DFT results

Bi2LiKO6 (R3), neutral lithium self-interstitial (Li_i), 30-atom cell, chemical potentials of the pure elements by PBE (remark: doubtful: it includes the strain energy of another functional's geometry) -> defect formation energy -3.31 eV
Cr2I2ClBr3, sheet by r²SCAN -> mean distance to the nearest neighbour 2.513 Å, height between the outermost atoms 3.116 Å, lattice constant a 6.610 Å, lattice constant b 11.17 Å, mean distance from Cl to its 2 nearest neighbours 2.374 Å, mean distance from I to its 2 nearest neighbours 2.712 Å